DFT results

Compound, Space group, Case, Method, Remark, Result
DyY2PdIn5, Amm2, -, r²SCAN, "doubtful: the cells may be in different spin or electronic states, so their differences needn't come from the stated change", ΔEf -0.72 eV atom⁻¹
ScAg2In4, P4/mmm, "Zn atom occupying an In lattice site, site fraction 1/16", GGA-PBEsol, -, N(E) within ~0.4 eV of EF 0.367 states/eV per atom
Sr2Ni6Sn, C2/m, -, optB86b-vdW, -, N(E) within ~0.4 eV of EF 1.174 states/eV per atom
UPt, Cmcm, -, LDA, doubtful: this method may have relaxed the cell to another structure than the given one, maximum local spin moment 0.414 μB
SnGe7Se7Te, Pmm2, "neutral Se interstitial, 32-atom cell", HSE06, -, calculated largest gap near EF 0.421 eV; calculated occupied-unoccupied gap 0.421 eV
Al2Mo4W, R3m, -, HSE06, -, V/N 15.4 Å³ per atom
Hf5Mo5Ge6, P321, -, r²SCAN, -, cell parameter a 7.724 Å; c-axis length 5.292 Å
O3-NiO2, -, "2D sheet, 2L", r²SCAN+D3(BJ), -, conduction-band effective mass 0.90 m_e